Calculated properties

When InGa$_{2}$Bi$_{3}$ [I$\bar{4}$m2] is calculated with PET-OMAD-S (machine-learned potential), the bulk modulus is 38 GPa. When NbPd$_{6}$Sn [P4/mmm] is calculated with MACE-MPA-0 (machine-learned potential), the bulk modulus is 160 GPa.